DFT results

crystal; space group; method; result
VNi4Pt4; P1, #1; r²SCAN; formation energy -0.23 eV per atom
NaNbN2; R-3m, #166; r²SCAN; "gap slope with pressure -5.7 meV/GPa; calculated gap slope with log volume 0.76 eV; calculated least direct gap slope with log volume -1.11 eV; hydrostatic bulk modulus 133 GPa"
Mg7(HPO4)4(PO4)2; P-1, #2; r²SCAN; "elastic constant (C24) -0.1 GPa; elastic constant (C25) -0.5 GPa; elastic constant (C26) -2.0 GPa; elastic constant (C34) -4.6 GPa; elastic constant (C35) -10.6 GPa; elastic constant (C36) -2.2 GPa"
SrPd2Au; R-3m; r²SCAN; "permittivity at 633 nm (ε1) -3.2; permittivity at 633 nm (ε2) 21"
C6H10CoN2O8; C2/c, #15; r2SCAN+U+rVV10; "nearest neighbours (H–O) 0.97 Å; nearest neighbours (H–C) 1.08 Å; nearest neighbours (C–O) 1.23 Å; nearest neighbours (N–C) 1.33 Å; nearest neighbours (Co–O) 2.08 Å"
CuAu4Zn5; P4/mmm; r²SCAN; "electrons per atom (filled shells, Cu 3d) 9.8; band centre from the Fermi level (filled shells, Cu 3d) -3.34 eV; electrons per atom (filled shells, Au 5d) 9.8; band centre from the Fermi level (filled shells, Au 5d) -5.16 eV; electrons per atom (filled shells, Zn 3d) 10; band centre from the Fermi level (filled shells, Zn 3d) -7.89 eV"
LaMgCu; Pmma, #51; r²SCAN; "width of hyperbolic range 0.00 eV; mean interband ε2 from 800 to 2500 nm 43"
orthorhombic La2Ti2O7; Cmc21, #36; r2SCAN shifted to the HSE06 gap; "refractive index at long wavelengths 2.18; electronic permittivity 4.73; refractive index at 589 nm 2.23; birefringence at long wavelengths 0.029; birefringence at 589 nm 0.032; Abbe number 29"